We ran PET-MAD-S 1.6 (machine-learned potential) on CaAuAgGe$_2$ (#22) and found that its volume is 20.3 Å³/atom. When SrIn$_4$Bi$_2$ (#12) is calculated with PBEsol (remark: without LO-TO splitting), the highest zone-center phonon is 125 cm-1. When HgIn$_4$P$_4$Se (#160) is calculated with PBEsol, the lowest optical phonon at the zone centre (negative if imaginary) is 22.66 cm⁻¹. We ran HSE06 on MoSi2-type Ti$_2$Pd (+1.5% biaxial strain in the (110) plane, other dimensions held) and found that its density of states within about 0.2 eV of the Fermi level is 0.492 states/eV per atom, its mean Fermi velocity is 5.449 10⁵ m/s, its energy relative to the unstrained cell is 7.758 meV/atom and its mean in-plane stress, positive in tension is 4.922 GPa. We ran PET-OMat-S+D3(BJ) (machine-learned potential) on Cd$_3$Mg$_2$SeTe$_4$ (#119) and found that its formation energy is -0.61 eV/atom. When GaBP$_2$ (#8) is calculated with r2SCAN, the bulk modulus is 116 GPa. We ran LDA on Al$_2$SbBi (#122) and found that its volume is 29.5 Å³/atom. When ZrNbF$_6$ (#225) is calculated with WC (remark: doubtful: a missing or small moment may come from starting with too little spin, or none), the density of states within about 0.2 eV of the Fermi level is 1.050 states/eV per atom. When Ga$_2$AlN$_3$ (#157) is calculated with PBEsol, the volume is 11.1 Å³/atom. We ran LAK on Heusler MnCo$_2$Si (#225) (-0.5% biaxial strain in the (001) plane) and found that its calculated band gap is 0.00 eV. When unstrained MnCo2Si (full-Heusler, Fm-3m) is measured, the band gap is 0 eV (metallic, no gap). We ran r2SCAN on K$_2$Tl$_2$Se$_3$S (#42) and found that its electron effective mass is 0.39 m_e. We ran r2SCAN+rVV10 on ordered VS0.5Se0.5Te (R3m) and found that its density of states within about 0.2 eV of the Fermi level is 0.203 states/eV per atom, its spin polarisation near the Fermi level is 82.48 % and its largest spin moment on one atom is 1.199 μB. When ZrAs$_2$O$_6$F$_2$ (#164) (at 6 GPa) is calculated with HSE06+D3, the calculated smallest direct gap is 5.676 eV. When Hg4SiGe3 (R3m) is calculated with r2SCAN+SOC, the formation energy is 0.28 eV/atom. When Mg$_4$Cu$_4$As$_3$P (#107) is calculated with r2SCAN, the lowest optical phonon at the zone centre (negative if imaginary) is 82.15 cm⁻¹. When alpha-hafnium (+0.5% biaxial strain in the (10-10) plane) is calculated with PBEsol, the resistivity at 300 K is 30.3 μΩ cm. When unstrained Hf (P63/mmc) is measured, the resistivity is 32.2 μΩ cm (293 K). We ran PBEsol on KSrPdAg (#38) and found that its resistivity at 300 K is 28.9 μΩ cm. We ran PET-OMAD-S+D3(BJ) (machine-learned potential) on Hf$_2$SnS$_2$Se$_4$ (#156) (+3% biaxial strain in the (0001) plane) and found that its energy relative to the unstrained cell is 16.47 meV/atom and its mean in-plane stress, positive in tension is 3.778 GPa. We ran MACE-MPA-0 (machine-learned potential) on Hf$_4$Pt$_4$Zn$_3$Hg (#2) and found that its bulk modulus is 167 GPa. When MgMnCr$_4$Se$_8$ (#216) is calculated with LDA, the largest spin moment on one atom is 3.976 μB. When Mo$_2$S$_2$SeTe (#156) is calculated with rVV10, the volume is 21.0 Å³/atom. When Mg$_2$Cd$_3$HgTe$_6$ (#156) is calculated with PBEsol (remark: without LO-TO splitting), the highest zone-center phonon is 268 cm-1. When MgHgZn$_3$S$_5$ (#160) is calculated with r2SCAN, the lowest optical phonon at the zone centre (negative if imaginary) is 26.00 cm⁻¹, the mean electronic relative permittivity is 5.567 and the long-wavelength refractive index (mean over directions) is 2.360. We ran r2SCAN on PbSnSSe (#160) (-1% biaxial strain in the (0001) plane) (remark: doubtful) and found that its volume is 26.7 Å³/atom.